First-principles data

Calculations on an antipolar o-Hf0.5Zr0.5O2 (011) film (Pbca, freestanding, 8 cation layers thick) (indices in the a, b, c = 10.0, 5.2, 5.1 Å setting, Hf/Zr alternating plane by plane, after adsorption of 3 H2O per side per 73 Å² cell) with r2SCAN+rVV10 (remark: not checked against measurements; sensitive to the arrangement of H) yield an effective coordination number in cation layer 1 (counted from the face with the higher vacuum level) of 5.7, an effective coordination number in cation layer 2 (counted from the face with the higher vacuum level) of 6.9, an effective coordination number in cation layer 3 (counted from the face with the higher vacuum level) of 6.8, an effective coordination number in cation layer 4 (counted from the face with the higher vacuum level) of 6.9, an effective coordination number in cation layer 5 (counted from the face with the higher vacuum level) of 6.9 and an effective coordination number in cation layer 6 (counted from the face with the higher vacuum level) of 6.8.